crystal	symmetry	system	method	remark	result
Rh₂CdPb₂Ge	#42	-	SevenNet-0 (machine-learned potential)	doubtful: the cell and its end members may not have kept one structure	ΔH_mix relative to Rh₂CdPb₃ (Fmm2) and Rh₂CdGe₃ (Fmm2) 56.77 meV per atom
Nb₃B₂	#127	-	SCAN	doubtful: it includes the strain energy of another functional's geometry	E_f -0.68 eV atom⁻¹
In3GaAl2P6	P3m1	neutral In vacancy (site 1 of 3), 36-atom cell	DFT-PBEsol	-	avg. 1NN radial relaxation around the defect (+ outward, − inward) -0.390 Å; largest host-atom relaxation distance 0.416 Å
(112̄0) PbAs₂O₆ surface	#162	10.0 Å thick film	DFT-PBE	-	average distance from each atom to its closest neighbor 1.887 Å; extent of the slab's atomic coordinates along the surface normal 9.758 Å; smallest interatomic separation 1.709 Å
ordered InSe₀.₅S₀.₅	#31	-	DFT-PBE	-	E_f -0.49 eV atom⁻¹
Nb5C2N3	P-6m2	B substituting for C, 1 in 8	DFT-r2SCAN	-	electronic density of states near the Fermi level (within about 0.4 eV) 0.442 states/eV per atom
ordered WS₁.₇₅Se₀.₂₅	#156	neutral point defect Vac_S (site 1 of 7), simulation box of 48 atoms	GFN1-xTB (tight binding)	-	calculated largest energy gap near the Fermi level 0.238 eV; calculated electronic gap between occupied and empty levels 0.238 eV
arsenic(III) sulfide	#2	-	DFT (LDA)	-	harmonic mean of the directional hole effective masses 1.171 m_e